Calculated properties

| Compound | Space group | Case | Method | Remark | Result | measured |
|---|---|---|---|---|---|---|
| galena (PbS) | Fm-3m | (110) surface, 12.5 Å film | PBEsol | - | electron affinity 3.56 eV | PbS (Fm-3m): electron affinity 4.6 eV (300 K) |
| W₂MoSi₆ | C222, no. 21 | neutral antisite W on the Si sublattice (next to 3 Mo, 5 Si and 2 W), vs. pure elements, 36 atoms/cell | PBE | - | defect formation energy 3.08 eV | - |
| Ag₂Nb₂N₃F₃ | C2, no. 5 | - | PBEsol | - | mean distance from Ag to its 3 nearest neighbours 2.333 Å | - |
| AlGa₅Se₆ | - | 2D sheet | PBE | - | energy of formation -0.62 eV/atom | - |
| PbSnTe2 | P4/mmm | (110) surface, 6.4 Å film | HSE06 | - | calculated band gap 1.24 eV | - |
| PbF2 | - | (001) film, about 8 Å thick | PBEsol | - | lattice constant a 3.857 Å; lattice constant b 6.395 Å; mean distance to the nearest neighbour 2.350 Å; height between the outermost atoms 5.883 Å | - |
| MgZnSiO₄ | Imma, no. 74 | Li dopant on a Zn site, site fraction 1/4 | r2SCAN+rVV10 | doubtful: the moment doesn't fit the electron count, so bands are partly filled on this k-mesh | calculated widest gap near the Fermi level 4.252 eV; calculated gap between filled and empty levels 0.000 eV | - |
| SnPbSSe | P3m1, no. 156 | - | PET-OMat-S (machine-learned potential) | - | volume 28.9 Å³/atom | - |
| MoGeSi | I4mm, no. 107 | - | optB88-vdW | - | density of states within about 0.2 eV of the Fermi level 0.138 states/eV per atom | - |
| RhSb₂Se₈ | P1̄, no. 2 | - | revPBE | - | density of states within about 0.4 eV of the Fermi level 0.342 states/eV per atom | - |
| LiAg2Ga | Fm-3m | - | PBEsol | - | lattice constant a 6.248 Å | - |
| La₂MnFeSi₂ | P4̄m2, no. 115 | - | PBE | - | lattice constant a 4.078 Å; lattice constant c 7.414 Å | - |
| SrFe2As2 | I4/mmm | (101) surface, 3.8 Å film | PBE | - | electron affinity 4.28 eV | - |
| Ga₂Te₂S | Cc, no. 9 | neutral Ga monovacancy (next to 2 S and 2 Te), vs. pure elements, 40 atoms/cell | r2SCAN | doubtful: it includes the strain energy of another functional's geometry | defect formation energy 2.57 eV | - |
| Mg2ZnS3 | P-3m1 | (11-20) surface, 9.1 Å film | PBE+D3 | doubtful: it includes the strain energy of another functional's geometry | surface energy 1.11 J/m2 | - |
| NbMo₂ | P3̄m1, no. 164 | - | r2SCAN+rVV10 | - | density of states within about 0.2 eV of the Fermi level 0.504 states/eV per atom | - |